{"compound": "C9H13AgBr2N4S", "space_group": "P-1", "method": "r²SCAN+rVV10", "electron mass (at 12° from [01−1]) [m_e]": 4.9, "electron mass (at 9° from the normal to the bc plane) [m_e]": 13, "electron mass (at 13° from [011]) [m_e]": 27}
{"compound": "In6Sr2RaO12", "space_group": "P-6", "method": "r2SCAN meta-GGA", "electron mass (in the ab plane) [m_e]": 0.27, "electron mass (along c) [m_e]": 0.23}
{"compound": "Mg14AlCrO16", "space_group": "Pmmm", "method": "r²SCAN+U", "electron mass (along a) [m_e]": 0.53, "electron mass (along b) [m_e]": 0.77, "electron mass (along c) [m_e]": 0.78}
{"compound": "FrSbO5H4", "space_group": "P-1", "method": "r2SCAN meta-GGA", "electron mass (at 21° from [01−1]) [m_e]": 0.41, "electron mass (at 13° from [1−1−1]) [m_e]": 0.46, "electron mass (at 17° from [110]) [m_e]": 0.49}
{"compound": "TaCr3Ag2S8", "space_group": "Pmna", "method": "r2SCAN meta-GGA", "electron mass (along b) [m_e]": 0.48, "electron mass (along a) [m_e]": 0.63, "electron mass (along c) [m_e]": 1.9}
{"compound": "FeBaCl4", "space_group": "I4_122", "method": "r²SCAN+U+rVV10", "electron mass (in the ab plane) [m_e]": 35}
{"compound": "TaPuCe2N6", "space_group": "P2_1/c", "method": "r2SCAN meta-GGA", "electron mass (at 8° from a) [m_e]": 7.5, "electron mass (along b) [m_e]": 10, "electron mass (at 8° from the normal to the ab plane) [m_e]": 23}
{"compound": "CaNiMoO9P2", "space_group": "Pnma", "method": "r²SCAN+U", "electron mass (along b) [m_e]": 11, "electron mass (along a) [m_e]": 33, "electron mass (along c) [m_e]": 43}
{"compound": "BiLaO2Te", "space_group": "I4mm", "method": "r2SCAN meta-GGA", "electron mass (in the ab plane) [m_e]": 0.16, "electron mass (along c) [m_e]": 1.0}
{"compound": "TcSr2O3N", "space_group": "Cmcm", "method": "r2SCAN meta-GGA", "electron mass (along b) [m_e]": 2.2, "electron mass (along c) [m_e]": 2.2, "electron mass (along a) [m_e]": 2.9}
{"compound": "NbCs2Cl2F4", "space_group": "C2/m", "method": "r²SCAN+rVV10", "electron mass (at 4° from a) [m_e]": 6.5, "electron mass (along b) [m_e]": 24}
{"compound": "NiRb4SbCl12", "space_group": "Cmmm", "method": "r²SCAN+U+rVV10", "electron mass (along a) [m_e]": 4.2, "electron mass (along b) [m_e]": 5.5, "electron mass (along c) [m_e]": 8.4}
{"compound": "3R-ScAgO2", "method": "r2SCAN meta-GGA", "electron mass (in the ab plane) [m_e]": 1.3, "electron mass (along c) [m_e]": 0.31}
{"compound": "CuKTeBr6", "space_group": "C2", "method": "r²SCAN+rVV10", "electron mass (along b) [m_e]": 1.9, "electron mass (at 19° from [10−1]) [m_e]": 2.1, "electron mass (at 21° from [101]) [m_e]": 5.1}
{"compound": "ReTlO2F4", "space_group": "P-42_1m", "method": "r²SCAN+rVV10", "electron mass (in the ab plane) [m_e]": 9.3}
{"compound": "ZnMnIn2Br6", "space_group": "P1", "method": "r²SCAN+U+rVV10", "electron mass (at 4° from [01−1]) [m_e]": 0.77, "electron mass (at 11° from the normal to the bc plane) [m_e]": 1.5, "electron mass (at 11° from [011]) [m_e]": 2.1}